Y substituting for Hf in a sheet of HfTeSe4 (25% Y) was studied in TASK, where its electron work function equals 6.03 eV.
An arsenic-on-silicon substitution in triclinic Cu5Si2S7 (P1, no. 1) (1 in 4) was studied in rMS-RPBEl (remark: doubtful: it includes the strain energy of another functional's geometry), where its energy of substitution equals 1.90 eV.
Te substituting for Cl (next to 1 Na and 1 Sc) in NaScIn2Cl6 (R3) (1 in 18) was studied in MACE-MPA-0 (machine-learned potential), where its energy of substitution equals 2.36 eV.
A neutral Ti-on-Mo antisite (next to 6 Mo and 2 Ti) in TiMo8 (I4/mmm) (27-atom cell) was studied in r²SCAN, where its DOS within ~0.4 eV of EF equals 0.582 states/eV per atom.